DFT results

tetragonal Ag7Cu (110) surface (#123), 10.1 Å thick
functional: vdW-DF3-opt2
remark: doubtful: it includes the strain energy of another functional's geometry
surface energy: 1.15 J m⁻²

tetragonal AlAuTa2 (110) surface (#99), 10.1 Å thick
functional: PBEsol
workfunction: 4.53 eV